DFT results

At the scalar-relativistic LDA level, an isolated system of two neutral nitrogen atoms (lowest electronic state found, classical scattering by the repulsive part of the potential, by centre-of-mass energy) (remark: not checked against measurements) shows a momentum-transfer cross section (at 100 eV) of 1.09 Å², a momentum-transfer cross section (at 300 eV) of 0.623 Å², a momentum-transfer cross section (at 1000 eV) of 0.233 Å² and a momentum-transfer cross section (at 3000 eV) of 0.0773 Å². According to r2SCAN meta-GGA, Mn substituting for Ga at a mixed (a+c) threading dislocation in hexagonal gallium mononitride (No. 186) (Burgers vector 1/3⟨11-23⟩, line along [0001], glide plane (1-100), lowest core structure found, one defect per 10.4 Å of line) has a distance from Mn to its nearest atom (in the bulk, charge 0) of 1.92 Å, a Löwdin charge of Mn (in the bulk, charge 0) of 1.42 e, a Hirshfeld moment of Mn (in the bulk, charge 0) of 3.55 μB and a relaxation volume (in the bulk, charge 0) of 1.3 Å³. According to PBE0-D3(BJ)//ωB97X-D3(BJ), the gas-phase ion-pair formation e⁻ + ZrCl2(OMe)2 → ZrCl2(OMe)⁺ + OCH3⁻ + e⁻ (remark: not checked against measurements) has a thermochemical threshold energy at 0 K of 10.49 eV. At the r2SCAN+rVV10 level, adsorbed O₂ on a hydroxylated rutile SnO₂(110) slab with 4.7 terminal OH and 4.7 bridging OH per square nanometre (coverage 0.78 per nm², intact) shows a deformation energy of the surface of 0.00 eV, a deformation energy of the adsorbate of 0.00 eV, an interaction energy of the deformed adsorbate and surface of -0.15 eV, a nonlocal dispersion term of the adsorption energy of -0.10 eV, a zero-point energy change on adsorption of 0.02 eV and a highest harmonic wavenumber of the adsorbate of 1623 cm-1. According to HSE06 hybrid DFT, a defect complex of an O vacancy and 2 N substituted for 2 adjoining O in the vicinity of the a-SiO₂–a-InGaZnO₄ interface (structural model 2) (1.3 Å into the amorphous InGaZnO4 from interface 2) (remark: one site in one model; a metastable level; the glass itself may hold the carrier; a nearby site is lower; a lower state of another sort isn't counted; the defect moves or rebonds away from this site; includes a wider rearrangement of the stack; an unsure charge correction; this method missed its lab check) has a transition level above valence band of amorphous InGaZnO4 (+3/+2) of 1.89 eV. According to optB88-vdW//r2SCAN+rVV10, the reaction [C4H9O3P]H* + Hf(NMe2)4 → [C4H9O3P]Hf(NMe2)3* + HNMe2 (Hf(NMe2)4 = tetrakis(dimethylamido)hafnium) at a full inhibitor layer of butylphosphonic acid (bound by BuPO3H2 + OH* → PC4H10O3* + H2O; 3.4 per nm²) on amorphous SiO₂ surface bearing 4.1 OH groups per nm² (1.45 nm² cell) (remark: not checked against measurements; one patch of a glass that a learned potential made; the slab has a lower form; the top may be a constrained point on the way into the layer) has a transition-state energy (relative to the separated reactants) of -0.82 eV. According to r2SCAN+rVV10, one Au atom on free-standing monolayer 1H-MoTe2 with two Te vacancies, one in each face and as close as they can be (at the transition state for passing through) has a distance from the sheet's mid-plane of 1.64 Å, a Bader charge of Au of -0.52 e, a Hirshfeld moment of Au of 0.05 μB, a net spin moment of 1 μB, a shortest Au-Mo distance of 2.68 Å and a deformation energy of the sheet of 1.88 eV. According to r2SCAN-D4//ωB97X-D3(BJ), the gas-phase dissociative ionization e⁻ + TeMe(CF3) → Te(CF3)⁺ + CH3 + 2 e⁻ (remark: not checked against measurements) has a thermochemical threshold energy at 0 K of 11.31 eV. According to r2SCAN+rVV10, rock salt AlN (stress-free) has a volume per cation site of 16.41 Å³. According to scalar-relativistic LDA, an isolated neutral Br–Pd atom pair (lowest electronic state found, head-on collision, by centre-of-mass energy) (remark: not checked against measurements) has a distance of closest approach (at 1000 eV) of 0.648 Å and a distance of closest approach (at 3000 eV) of 0.464 Å. According to r2SCAN+rVV10, the reaction O-H* + Mo(cht)(CO)3 → O-Mo(CO)3(cht·H)* (Mo(cht)(CO)3 = tricarbonyl(cycloheptatriene)molybdenum) on amorphous Ta₂O₅ surface bearing 4.7 OH groups per nm² (1.27 nm² cell) (remark: this method missed its lab check on barriers; one patch of a glass that a learned potential made; the saddle may be that of another motion; the slab has a lower form) has an activation barrier (from the adsorbed state) of 1.19 eV and a transition-state energy (relative to the separated reactants) of -0.22 eV. According to scalar-relativistic r2SCAN, an isolated pair of neutral Nb and Re atoms (lowest electronic state found, classical scattering by the repulsive part of the potential, by centre-of-mass energy) (remark: not checked against measurements) has a momentum-transfer cross section (at 100 eV) of 4.66 Å², a momentum-transfer cross section (at 300 eV) of 3.20 Å², a momentum-transfer cross section (at 1000 eV) of 1.91 Å² and a momentum-transfer cross section (at 3000 eV) of 1.07 Å².